formula & system & method & remark & ionisation energy [eV] \\
\hline
Si2AsP & sheet, +1% biaxial strain in its plane & GGA-PBEsol & - & 5.66 \\
Ti$_{3}$SeS$_{5}$ & ultrathin sheet, in the Hf$_{3}$SeS$_{5}$ lattice & GGA-PBE & doubtful & 6.09 \\
Mn2AsPS6 & sheet, +3% biaxial strain in its plane & DFT-LDA & - & 5.52 \\
In$_{2}$Se$_{3}$ & ultrathin sheet & HSE06@PBE & - & 6.67 \\